Simulation summary

## thermal ALD of Ni on Ni(111) from Ni(tmeda)Cl2, then H2O, doses: 10 Pa for 2 s then 100 Pa for 10 s, with 5 s purges, tmeda: tetramethylethylenediamine
a mean-field microkinetic model on rev-vdW-DF2 (worse than guessing on published processes) results
remark: this model missed its lab check; may miss an oxide, with no Hubbard U; the model has no sink for the precursor's carbon, so any that stays limits growth; no growth of Ni, with solid NiO favoured; that may be false, as this functional puts deposition too far uphill
net Ni growth per cycle (300 °C): 0.00 atoms/nm²
net Ni growth per cycle (400 °C): 0.00 atoms/nm²

## AB-type thermal ALD of Ni<sub>2</sub>Si (A = Ni(CO)<sub>4</sub>, B = SiH<sub>2</sub>I<sub>2</sub>) on the Ni-terminated δ-Ni<sub>2</sub>Si(100) surface in the b < a < c cell setting, doses: 10 Pa for 2 s then 100 Pa for 10 s, with 5 s purges
a mean-field microkinetic model on rev-vdW-DF2 (worse than guessing on published processes) results
remark: this model missed its lab check; growth from the precursor alone may be false; the model has no sink for the precursor's carbon, so any that stays limits growth; some by-products' volatility is assumed; saturation is unsure, as dense layers rebuild the surface; by-products leave only because the model's crowding weakens their binding; unlimited, CVD-like growth from an endless supply of gas, off the film's composition
net Ni growth per cycle (100 °C): 1600 atoms/nm²
net Si growth per cycle (100 °C): 400 atoms/nm²